DFT results

Si(100)-2×1 saturated with one NH₂ and one H per dimer (NH₂ groups aligned on one side of the row), band of the scissor of NH2 bonded to Si (3 modes per cell) at the reacting site after the step N-H* + MoO2Cl2 → N-MoO2Cl* + HCl, lateral cell size 1.2 nm² | rev-vdW-DF2 (remark: not checked against measurements; the product may have lower forms) | infrared intensity (per cell, field normal to the surface): 23 km/mol
a-SiO₂ (4.1 OH/nm²), band of the umbrella of CH3 bonded to Si (2 modes per cell) at the reacting site after the step O-H* + SiMe3(NMe2) → O-SiMe2(NMe2)* + CH4, lateral cell size 1.5 nm² | DFT (PBEsol) (remark: not checked against measurements; one small patch, and a learned potential made the glass; the product may have lower forms) | infrared intensity (per cell, field normal to the surface): 43 km/mol